According to Boltzmann equation in r²SCAN, with Hf's mass set to 91.2, Lu4HfGe2O12 (C2/m, No. 12) (temperature: 300, mass of: Hf, mass: 91.2) has a mean lattice thermal conductivity at 300 K by the Boltzmann equation in r2SCAN, with one element's mass changed of 12.04 W/(m K), a lattice thermal conductivity in its best direction at 300 K by the Boltzmann equation in r2SCAN, with one element's mass changed of 12.94 W/(m K), a lattice thermal conductivity in its worst direction at 300 K by the Boltzmann equation in r2SCAN, with one element's mass changed of 11.17 W/(m K), a ratio of the best direction's lattice thermal conductivity to the worst's at 300 K by the Boltzmann equation in r2SCAN, with one element's mass changed of 1.16, a mean lattice thermal conductivity with one isotope of each element at 300 K by the Boltzmann equation in r2SCAN, with one element's mass changed of 12.11 W/(m K) and a mean width of the phonons, as a share of their frequency, at 300 K by the Boltzmann equation in r2SCAN, with one element's mass changed of 1.35 %. According to Boltzmann equation in r²SCAN+rVV10, with Be's mass set to 65.4, BeSnN2 (I-42d, No. 122) (temperature: 300, mass of: Be, mass: 65.4) has a mean lattice thermal conductivity at 300 K by the Boltzmann equation in r2SCAN, with one element's mass changed of 25.61 W/(m K), a lattice thermal conductivity in its best direction at 300 K by the Boltzmann equation in r2SCAN, with one element's mass changed of 26.24 W/(m K), a lattice thermal conductivity in its worst direction at 300 K by the Boltzmann equation in r2SCAN, with one element's mass changed of 24.35 W/(m K), a ratio of the best direction's lattice thermal conductivity to the worst's at 300 K by the Boltzmann equation in r2SCAN, with one element's mass changed of 1.08, a mean lattice thermal conductivity with one isotope of each element at 300 K by the Boltzmann equation in r2SCAN, with one element's mass changed of 27.09 W/(m K) and a mean width of the phonons, as a share of their frequency, at 300 K by the Boltzmann equation in r2SCAN, with one element's mass changed of 0.76 %.